First-principles data

(101) TiNi2Si3 surface (space group I4/mmm), 11.0 Å film | AM05 | average DOS within approximately ±0.2 eV of the Fermi level: 0.461 states/eV per atom
DyAgSn (space group P6_3mc) | DFT (PBEsol) (remark: doubtful: the run may have ended in a false, metastable or unconverged electronic or spin state) | average DOS within approximately ±0.2 eV of the Fermi level: 2.350 states/eV per atom | spin polarisation near the Fermi level: -90.23 % | largest local magnetic moment (spin contribution): 4.630 μB
Ti4CO5 (space group C2/m), (100) surface, 6.1 Å film | DFT-LDA (remark: doubtful) | average DOS within approximately ±0.2 eV of the Fermi level: 0.440 states/eV per atom
Mg2ZrRh (space group I4/mmm) | DFT (PBEsol) | average DOS within approximately ±0.2 eV of the Fermi level: 0.532 states/eV per atom | G_H: 44.27 GPa | Young's modulus (Voigt–Reuss–Hill average): 112.0 GPa | elastic constant C11: 118.5 GPa | elastic constant C12: 79.07 GPa | elastic constant C13: 53.88 GPa
V4SnC2Se (space group P-6m2) | r2SCAN meta-GGA | average DOS within approximately ±0.2 eV of the Fermi level: 0.661 states/eV per atom
CaY2Ru, slab cut parallel to the (110) plane, about 10 Å thick (on the ordered crystal's own axes) | DFT (PBEsol) | average DOS within approximately ±0.2 eV of the Fermi level: 0.975 states/eV per atom
(100) SrScPd2Al surface (space group I-4m2), 6.4 Å film | r2SCAN meta-GGA | average DOS within approximately ±0.2 eV of the Fermi level: 0.699 states/eV per atom
W3Cr2 (space group P4/mmm), (001) surface, 7.6 Å film | HSE06 hybrid DFT | average DOS within approximately ±0.2 eV of the Fermi level: 0.853 states/eV per atom
LaYS2 (space group R-3m) | BLYP | average DOS within approximately ±0.2 eV of the Fermi level: 0.527 states/eV per atom | ⟨v_F⟩: 6.171 10⁵ m/s
Sr2PbGe2 (space group Cmmm) | DFT (PBEsol) | average DOS within approximately ±0.2 eV of the Fermi level: 0.406 states/eV per atom
(10-10) HfZr2Ru3 surface (space group P-3m1), 7.9 Å film | HSE06 hybrid DFT | average DOS within approximately ±0.2 eV of the Fermi level: 0.445 states/eV per atom
Zr2TiN2 (space group C2/m) | WC | average DOS within approximately ±0.2 eV of the Fermi level: 0.432 states/eV per atom
ScPdIn2, (001) film, about 11 Å thick (on the ordered crystal's own axes), with Mg for the outermost In | HSE06 hybrid DFT | average DOS within approximately ±0.2 eV of the Fermi level: 0.530 states/eV per atom
(100) Ni5Zn2As surface (space group I4/mmm), 9.0 Å film | r2SCAN meta-GGA | average DOS within approximately ±0.2 eV of the Fermi level: 0.800 states/eV per atom
Sc2PAs (space group R-3m) | DFT (PBEsol) | average DOS within approximately ±0.2 eV of the Fermi level: 0.142 states/eV per atom
BaPtPdAl2 (space group Cmme) | r²SCAN+SOC | average DOS within approximately ±0.2 eV of the Fermi level: 0.594 states/eV per atom